Simulation summary

| Crystal | Symmetry | Case | Method | Remark | Result |
|---|---|---|---|---|---|
| defect-free O site near the all-amorphous interface of Al2O3 on InGaZnO4 | - | 3.1 Å into the amorphous Al2O3 from interface 2, total charge +1, reaction: O-H → H on another O, sought towards the channel's middle | HSE | one path at one site in one model; may include a change elsewhere in the stack; not checked against measurements | forward barrier 0.12 eV |
| gaseous Mo(CO)(N2)⁺ | - | sextet, cation of: carbonyl(dinitrogen)molybdenum | r²SCAN-D4//ωB97X-D3(BJ) | - | electronic energy of the quartet relative to the sextet 0.52 eV |
| dissociation of SiH2N(C(CH3)(NCH3))(CH3)* into SiHN(C(CH3)(NCH3))(CH3)* and H* on the Si-terminated (011) surface of MnP-type RhSi (axes b < a < c) | - | - | RPBE//rev-vdW-DF2 | - | activation barrier from the adsorbed reactant 0.20 eV |
| aqueous conversion of [Ce(HO2)2(H2O)5]²⁺ (distorted tricapped trigonal prismatic, singlet, ligand bound by 2 O and 2 OH, protonated at coordinated O ×2) to [Ce(HO2)2(H2O)6]²⁺ (bicapped square antiprismatic, singlet, ligand bound by 2 O and 2 OH, protonated at coordinated O ×2) | - | balanced by liquid water; ligand, in any protonation state: peroxide | r²SCAN-D4/SMD//B3LYP-D4 with no outer waters | not checked against measurements | standard Gibbs energy change at 25 °C -0.8 kJ/mol |
| m-hafnium oxide | - | Mo in an interstitial position, charge +3, spin 1/2, about C1 symmetry, nucleus: O with 1 Mo at 2.04 Å and 4 Hf at 2.13 to 2.50 Å, 2.04 Å from the atom with the most spin | HSE | - | principal ¹⁷O hyperfine value (smallest in size) 0.80 MHz; principal ¹⁷O hyperfine value (middle in size) 1.75 MHz; principal ¹⁷O hyperfine value (largest in size) -16.8 MHz; core-polarization part of the isotropic ¹⁷O hyperfine coupling 3.93 MHz |
| Al-doped, O-deficient Pca2_1 Hf0.5Zr0.5O2 with Al on 6.25% of cation sites and O vacancies on 1.56% (charge-compensating) plus 1.56% (uncompensated) of the O sites | - | 0 GPa, one Hf15Zr15Al2O62 quasirandom supercell, spatially uniform +P to −P switching, cross-plane oxygen motion through Pbcm | r²SCAN+rVV10 | - | volume per cation site (at the transition state) 32.31 Å³; calculated band gap (at the transition state) 1.32 eV |
| cobalt (Co) | P63/mmc, no. 194 | one hydrogen atom captured by a single vacancy, ferromagnetic, H with 5 Co neighbors, vacancy formation included, H referenced to gas-phase H2 | r²SCAN on rescaled RPBE geometries | not checked against measurements; this functional tends to overestimate metals' moments | solution energy (without zero-point energy) 1.76 eV; solution energy (with zero-point energy from RPBE) 1.77 eV |
| cubic zinc-blende AlN with 50% of the cations substituted by Sc | - | unstressed, disorder represented by a single Al24Sc24N48 quasirandom cell | LDA | not checked against measurements | energy relative to the wurtzite phase 70.0 meV per formula unit |
| gaseous acetaldehyde (MeCHO) | - | C atom (bonded to H, O and C), isolated molecule | PBEsol ΔSCF on r²SCAN+rVV10 geometries | - | core-level C 1s binding energy (from the vacuum level, calibrated to one measured line) 294.02 eV; core-level C 1s binding-energy shift (relative to C bonded to 4 H in gaseous CH4) 3.18 eV |
| amorphous indium zinc oxide with an atomic In:Zn ratio of 1:2 | - | O atom (bonded to 1 In and 2 Zn at 1.91 to 2.07 Å), no defects, quench #1 | r²SCAN | such values missed their lab check; a learned potential made the glass | quadrupole coupling C_Q of ¹⁷O 3.74 MHz; field-gradient asymmetry η 0.44 |
| β-Si3N4(0001) with NH2 and NH coverages of 6.0 and 6.0 nm⁻² | - | band of the antisymmetric N-H stretch of weakly hydrogen-bonded NH2 bonded to Si (9 modes per cell), 1.5 nm² supercell | r²SCAN+rVV10 | - | mean length of the stretching bonds 1.011 Å; Cartesian force constant between the bond's two atoms (along the bond) 41.8 eV/Å²; hydrogen-bond length from H to N 2.24 Å |
| cluster of 4 In atoms on Cu(111) | - | putative global minimum, unreacted with the surface | r²SCAN+rVV10 | this method missed its lab check | binding energy per atom against isolated adatoms (positive if bound) 0.05 eV; energy to detach one atom as an isolated adatom 0.12 eV; binding energy per atom against free atoms (positive if bound) 2.98 eV; energy to split into adsorbed clusters of 2 and 2 atoms 0.22 eV |
| RhCp(CO)2 adsorbed on Rh(111) precovered with 12.7 H per nm² | - | 1.57 nm² surface supercell | r²SCAN+rVV10//rev-vdW-DF2 | the same calculation in rev-vdW-DF2 missed its lab check on clean surfaces; it may split as it lands; the slab's lower magnetic state isn't used | change in adsorption energy from the clean surface (positive if weaker) 0.61 eV |
| amorphous Ga2O3 | - | O atom (bonded to 3 Ga at 1.85 to 2.08 Å), no defects, quench #1 | HSE06 on r²SCAN geometries | such values missed their lab check; a learned potential made the glass | quadrupole coupling C_Q of ¹⁷O 4.46 MHz |
| the gas-phase dissociative electron attachment e⁻ + HNiPr2 → (CH3)2CHNHCH(CH2)CH3 + H⁻ | - | parent molecule: diisopropylamine | PBE0-D3(BJ)//ωB97X-D3(BJ) | not checked against measurements | thermochemical threshold energy at 0 K 3.57 eV |
| Hf0.5Zr0.5O2 (polar orthorhombic, No. 29) doped with Lu and Nb on 12.5% and 12.5% of the cation sites respectively | - | σ = 0, Hf12Zr12Lu4Nb4O64 SQS (one configuration), homogeneous P reversal through P4_2/nmc | GGA-PBEsol | the same calculation in r2SCAN+rVV10 missed its lab check; real films switch at far lower fields | intrinsic coercive field from the path's steepest slope (forward) 11.4 MV/cm; intrinsic coercive field from the path's steepest slope (backward) 12.0 MV/cm |
| the reaction SiH3OCH(CH2N(CH3)2)(CH3)* → SiH2OCH(CH2N(CH3)2)(CH3)* + H* on Si-terminated NiSi2(111) | - | - | harmonic transition-state theory on r²SCAN+rVV10//rev-vdW-DF2 | the same calculation in rev-vdW-DF2 missed its lab check on barriers; it probably has a faster way to split | log10 of the forward rate constant in s⁻¹ (200 °C) 4.9; log10 of the forward rate constant in s⁻¹ (300 °C) 6.2; log10 of the forward rate constant in s⁻¹ (400 °C) 7.1; log10 of the backward rate constant in s⁻¹ (300 °C, per site at unit coverages) -2.8; log10 of the reaction probability per collision from the gas (300 °C) -3.9 |
| conversion of the ring species cyclo[C(CC)CHCHC(CH2)CHCH]* to cyclo[C(CC)CHCHC(CH)CHCH]* with release of H* onto Ru(0001) | - | - | optB88-vdW//rev-vdW-DF2 | the same calculation in rev-vdW-DF2 missed its lab check | activation barrier from the adsorbed reactant 0.70 eV |
| the aqueous equilibrium [WO2F2(H2O)2] ⇌ [WO2F2(OH)(H2O)]⁻ + H⁺ | - | - | ωB97M-V/SMD//B3LYP-D4 with 12 explicit outer waters | this method missed its lab check; the method's mean absolute error on like measurements is 1.6 log units | pKa at 25 °C 1.5; standard Gibbs energy of reaction at 25 °C 8.7 kJ/mol |
| Ge(100)-2×1 saturated with one OH and one H per dimer (OH groups aligned on one side of the row) | - | band of the Hf-N stretch of N bonded to two C and Hf (mixed with the rock of CH3 bonded to C; rock of CH3 bonded to N; the highest in wavenumber of 3 such; one mode per cell) at the reacting site after the step O-H* + Hf(NEtMe)4 → O-Hf(NEtMe)3* + HNEtMe, 1.3 nm² supercell | GGA-PBEsol | the product may have lower forms | mean length of the stretching bonds 2.016 Å |
| amorphous SiO2 with 4.1 OH per nm² | - | reaction O-H* + AlMe2(OiPr) → O-AlMe(OiPr)* + CH4 (AlMe2(OiPr) = isopropoxodimethylaluminium) at a full inhibitor layer of bis(dimethylamino)dimethylsilane (bound by SiMe2(NMe2)2 + H* → SiC4H12N* + C2H7N; 2.1 per nm²), 1.45 nm² cell, gas at 10 Pa | transition-state theory on HSE06-D3(BJ)//r²SCAN+rVV10 | not checked against measurements; one patch of a glass that a learned potential made; the slab has a lower form; with estimated vibrations | log10 of the rate constant of the reaction from the adsorbed state in s⁻¹ (250 °C) 1.5 |
| the aqueous cleavage of the Si-O bond of Si(OH)3-OH by water (helped by H3PO4) | - | 3 further explicit waters, etchant at 1 mol/L, an alternative to the lowest path found, associative path | LC-ωPBE-D3(BJ)/SMD//B3LYP-D4 | this method missed its lab check | Gibbs energy barrier at 25 °C (largest rise from the reactants or any minimum reached first) 77.4 kJ/mol |
| m-ZrO2(-111) surface hydroxylated with 4.5 bridge-bonded OH per nm² | - | reaction O-H* + O-HfCl3* → (O)2HfCl2* + HCl (later ligand exchange; following O-H* + HfCl4 → O-HfCl3* + HCl; the grafted Hf is bonded to two O and one OH of the surface), surface cell area 1.33 nm² | RPBE//r²SCAN+rVV10 | not checked against measurements | reaction energy (to the separated products) 1.65 eV; reaction energy (to the separated products, at the best site found) 0.91 eV; reaction energy (to the adsorbed products, before desorption) 1.37 eV; desorption energy of the gaseous product 0.28 eV |
| Hf(NMe2)4 adsorbed on hydroxylated wurtzite ZnO(0001), with 5.6 bridging OH per nm² | - | coverage 0.92 per nm², intact | ωB97M-V//r²SCAN+rVV10 | not checked against measurements; the slab has an unscreened polarization field; a bond of the surface opens | adsorption energy (negative if bound) -3.51 eV |
| the reaction BH2OC(CF3)(CHC(CF3)(O))* → BHOC(CF3)(CHC(CF3)(O))* + H* on Ir(211) | - | - | rev-vdW-DF2 | not checked against measurements; a bond is so stretched that an adsorbate may be little more than its pieces | reaction energy (each species adsorbed separately) -0.74 eV |
| a-SiCN:H with 21 at.% H (modeled as Si46N32C26H28) | - | one N2 molecule, at one cell's bottleneck, in a ring of 9 Si, 4 C and 5 N atoms, centred 1.38 Å from the nearest atom of the undisturbed glass, closest contact N to H 1.92 Å, at the transition state | r²SCAN+rVV10 | the glass is a bond-switching model; for the intact gas, which may also react with the glass | harmonic wavenumber of the guest with the glass held still (highest mode) 2460 cm-1; harmonic wavenumber of the guest with the glass held still (2nd highest mode) 370 cm-1; harmonic wavenumber of the guest with the glass held still (3rd highest mode) 280 cm-1; harmonic wavenumber of the guest with the glass held still (4th highest mode) 230 cm-1; harmonic wavenumber of the guest with the glass held still (5th highest mode) 190 cm-1 |
| gas-phase reaction GeH3Br → GeH2Br + H | - | - | PBE0-D3(BJ) | - | Ge-H distance to the leaving ligand in the reactant 1.523 Å; total Wiberg-Mayer bond order to the leaving ligand 0.95; relaxed force constant of the bond that breaks 275 N/m; Bader charge on the leaving ligand in the reactant -0.32 e; electronic dissociation energy to unrelaxed fragments 349 kJ/mol |
| gaseous Fe(allyl)2 | - | name: bis(allyl)iron | ωB97M-V//ωB97X-D3(BJ) | a ground state's spin is unsure | Fe 3d share of the extra electron's orbital in the relaxed anion 66 %; C 2p share of the extra electron's orbital in the relaxed anion 21 %; Fe 4s share of the extra electron's orbital in the relaxed anion 10 %; root-mean-square radius of the extra electron's orbital in the relaxed anion 1.5 Å |
| ordered Hf0.5Zr0.5O2 | P21, no. 4 | Mg atom occupying a Hf lattice site, alloy with ordered site occupancies | r²SCAN with HSE06 band edges | the host's gap may be too narrow; the carriers probably lie mostly on the host's atoms | transition level above valence band (0/-2) 1.27 eV; transition level below conduction band (0/-2) 4.44 eV |
| In-Ga-Zn oxide (amorphous, 4:2:3 metal atomic ratio) | - | In atom (bonded to 4 O and 1 H; to 5 O without the defect; 2.09 Å from the defect) at an O vacancy holding two H (charge 0; as two H on metals; the missing O was bonded to 2 In and 2 Ga; nearest metals Ga at 1.7 Å, Ga at 2.2 Å, In at 2.4 Å, In at 2.4 Å and Zn at 3.6 Å) | r²SCAN | not checked against measurements; a learned potential made the glass; with the core hole its sign may differ | initial-state In 1s binding-energy shift (relative to its element's mean in the defect-free film) 0.19 eV; initial-state In 1s binding-energy shift (relative to the same atom without the defect) 0.12 eV |
| PCl3 adsorbed on TiN(111) terminated by a NH monolayer that continues the N sublattice | - | molecular adsorbate, areal density 1.08 nm⁻² | r²SCAN+rVV10 | not checked against measurements; an idealized termination | adsorption energy (negative if bound) -0.42 eV |
| free pair of neutral boron and bromine atoms | - | lowest electronic state found, relative to the separated-atom limit | scalar-relativistic PBE0 | not checked against measurements | interaction energy (0.125 Å apart) 8359.1 eV; interaction energy (0.15 Å apart) 6030.7 eV; interaction energy (0.2 Å apart) 3447.7 eV; interaction energy (0.25 Å apart) 2183.7 eV; interaction energy (0.3 Å apart) 1494.6 eV; interaction energy (0.35 Å apart) 1061.1 eV |